PET-OMAD-S (machine-learned potential) predicts that the platinum palladium silicide PtPdSi$_{2}$ in #31 (biaxial ε$_{∥}$ = -1%, (010) plane) has a volume of 14.6 Å³/atom. DFT-LDA predicts that Zr3Ti5Si8 in Pmm2 (remark: doubtful: it includes the strain energy of another functional's geometry) has an energy of formation of -0.59 eV/atom. DFT-LDA gives the lithium sulfide Li$_{2}$S in #225 (fixed Li$_{2}$Se cell) a hole mass (harmonic mean over directions) of 0.751 m_e. r2SCAN meta-GGA predicts that B2 CoGa (-0.8% uniaxial strain parallel to [111]) has a density of states within about 0.2 eV of the Fermi level of 0.514 states/eV per atom, a mean Fermi velocity of 2.632 10⁵ m/s, an energy relative to the unstrained cell of 0.170 meV/atom and a uniaxial stress, positive in tension of -2.586 GPa. r2SCAN meta-GGA gives Ge2SiC3 in P3m1 a volume of 11.7 Å³/atom. DFT (PBEsol) gives CsBrF in #139 (+1.5% biaxial strain in (001), no Poisson relaxation) a mean electron mass of 1.32 m_e. WC predicts that the yttrium scandium nitride YScN$_{2}$ in #123 (+1.6% uniaxial strain parallel to [110]) has a lowest optical phonon at the zone centre (negative if imaginary) of -185.8 cm⁻¹. r2SCAN meta-GGA predicts that Sr2PbTiO6 in P4/mmm has an energy of formation of -2.63 eV/atom. rev-vdW-DF2 predicts that Si$_{3}$C$_{2}$Sn in #156 (P = 6 GPa) has a volume of 13.9 Å³/atom. SevenNet-l3i5 (machine-learned potential) gives the gallium zinc indium oxide GaZnInO$_{4}$ in #160 (P = 7.5 GPa) a volume of 11.6 Å³/atom. PBEsol+D3 gives a free-standing 2D crystal of bismuth telluride Bi$_{2}$Te$_{3}$ an energy of formation of -0.12 eV/atom. GFN1-xTB (tight binding) predicts that the vanadium cobalt nickel silicide VCo$_{2}$NiSi$_{8}$ in #123 (P = 4 GPa) has a volume of 14.3 Å³/atom.